Simulation summary

Q: What does RPBE on r²SCAN geometries give for vacancy-assisted Au migration in NbB2 (P6/mmm) (on Nb's site, paired with a vacancy of Nb) (remark: not checked against measurements; activation energies built on it missed their lab check)?
A: The migration barrier within the (001) plane is 5.51 eV, the upper bound on the migration barrier for three-dimensional diffusion is 7.65 eV and the energy of the highest solute–vacancy exchange transition state above the lowest-energy solute–vacancy pair is 5.51 eV.

Task: estimate the r2SCAN result for interstitial Ir (Ir_{i}) diffusion in Nb4N3 (I4/mmm) (remark: not checked against measurements).
Answer: migration barrier within the (001) plane 3.42 eV, upper bound on the migration barrier for three-dimensional diffusion 4.05 eV and transition-state solution energy of Ir, highest saddle, vs. elemental bulk Ir 7.99 eV

Q: What does PBEsol give for diffusion of the interstitial H along the Σ3 (112)[1-10] symmetric tilt grain boundary in fluorite CoSi2 (remark: not checked against measurements)?
A: The activation energy for migration along [1-10] is 0.40 eV, the activation energy for migration along [11-1] is 0.82 eV, the lowest activation energy for migration along the boundary minus that in the bulk is 0.10 eV and the migration barrier in the easiest direction minus the bulk's, plus the segregation energy is -0.34 eV.

Q: What does optB86b-vdW on r²SCAN geometries give for vacancy-assisted Sb migration in Zr (P63/mmc) (on Zr's site, paired with a vacancy of Zr) (remark: not checked against measurements)?
A: The migration barrier within the (001) plane is 1.00 eV, the upper bound on the migration barrier for three-dimensional diffusion is 1.22 eV, the energy of the highest solute–vacancy exchange transition state above the lowest-energy solute–vacancy pair is 1.00 eV and the Eb(solute–vacancy), with Eb > 0 for attraction is 0.21 eV.

Task: estimate the PBEsol result for diffusion of the pair of substitutional Si and a vacancy on Al sites along the Σ3 (112)[1-10] symmetric tilt grain boundary in CsCl-type RhAl (remark: not checked against measurements).
Answer: activation energy for migration along [1-10] 1.86 eV, activation energy for migration along [11-1] 2.42 eV, lowest activation energy for migration along the boundary minus that in the bulk -0.41 eV and migration barrier in the easiest direction minus the bulk's, plus the segregation energy -0.42 eV

Q: What does PBEsol on r²SCAN geometries give for interstitial In (In_{i}) diffusion in NbC (Fm-3m) (remark: not checked against measurements; the ideal crystal is unstable in this method)?
A: The barrier to long-range 3D migration is 4.01 eV, the transition-state solution energy of In, highest saddle, vs. elemental bulk In is 14.66 eV, the E_int − E_min, with E_int for the true interstitial and E_min for the lowest-energy form, on a host site is 2.36 eV and the interstitial migration energy Em along a path that never takes a substitutional site is 1.65 eV.

Task: estimate the r2SCAN result for diffusion of the pair of substitutional B and a vacancy on Si sites along the (131) twin boundary in C54 TiSi2 (with a the shortest axis and c the longest) (remark: not checked against measurements).
Answer: activation energy for migration along [10-1] 1.60 eV, Em (in-plane, ⊥ [10-1]) 1.68 eV, lowest activation energy for migration along the boundary minus that in the bulk 0.63 eV and migration barrier in the easiest direction minus the bulk's, plus the segregation energy -1.03 eV

Q: What does r2SCAN give for interstitial Ca (Ca_{i}) diffusion in rutile GeO2 (path: the lowest for long-range travel along one line, charge +2) (remark: not checked against measurements)?
A: The E_mig is 0.39 eV.

Q: What does RPBE give for diffusion of the pair of substitutional B and a vacancy on Si sites along the (101) twin boundary in MnP-type NiSi (remark: not checked against measurements)?
A: The activation energy for migration along [010] is 1.03 eV, the activation energy for migration along [-101] is 1.35 eV, the lowest activation energy for migration along the boundary minus that in the bulk is 0.25 eV and the migration barrier in the easiest direction minus the bulk's, plus the segregation energy is 0.20 eV.

Q: What does PBEsol give for diffusion of the pair of substitutional Mg and a vacancy on Ru sites in bulk CsCl-type RuAl (remark: not checked against measurements)?
A: The E_mig is 2.45 eV.

Task: estimate the r2SCAN result for diffusion of the pair of substitutional As and a vacancy on Si sites along the Σ9 (221)[1-10] symmetric tilt grain boundary in diamond-cubic Si (charge 0) (remark: not checked against measurements).
Answer: activation energy for migration along [11-4] 1.59 eV

Q: What does RPBE on r²SCAN geometries give for interstitial Sb (Sb_{i}) diffusion in V2AlC (P63/mmc) (remark: not checked against measurements)?
A: The migration barrier within the (001) plane is 1.46 eV, the upper bound on the migration barrier for three-dimensional diffusion is 7.13 eV, the transition-state solution energy of Sb, highest saddle, vs. elemental bulk Sb is 5.67 eV, the E_int − E_min, with E_int for the true interstitial and E_min for the lowest-energy form, on a host site is 1.44 eV and the interstitial migration energy Em along a path that never takes a substitutional site is 5.18 eV.

Task: estimate the RPBE result for diffusion of the interstitial H along the Σ5 (210)[001] symmetric tilt grain boundary in rock-salt TiN (remark: not checked against measurements).
Answer: activation energy for migration along [001] 0.69 eV, activation energy for migration along [1-20] 2.50 eV, lowest activation energy for migration along the boundary minus that in the bulk 0.32 eV and migration barrier in the easiest direction minus the bulk's, plus the segregation energy -2.18 eV

Q: What does PBEsol give for interstitial Ru (Ru_{i}) diffusion in theta-Al2O3 (C2/m) (path: the lowest for long-range travel along one line, charge +1) (remark: not checked against measurements)?
A: The E_mig is 0.42 eV and the activation volume for migration (positive when the barrier increases with pressure) is 1.8 Å³.

Task: estimate the optB86b-vdW on r²SCAN geometries result for vacancy-assisted Sn migration in TaN (P-62m) (on Ta's site, paired with a vacancy of Ta) (remark: not checked against measurements; activation energies built on it missed their lab check).
Answer: Em along [001] 4.53 eV, upper bound on the migration barrier for three-dimensional diffusion 7.00 eV and energy of the highest solute–vacancy exchange transition state above the lowest-energy solute–vacancy pair 0.84 eV

Q: What does RPBE on r²SCAN geometries give for vacancy-assisted Cr migration in Ta2C (P-3m1) (on Ta's site, paired with a vacancy of Ta) (remark: not checked against measurements; activation energies built on it missed their lab check)?
A: The migration barrier within the (001) plane is 3.00 eV, the upper bound on the migration barrier for three-dimensional diffusion is 4.52 eV and the energy of the highest solute–vacancy exchange transition state above the lowest-energy solute–vacancy pair is 2.68 eV.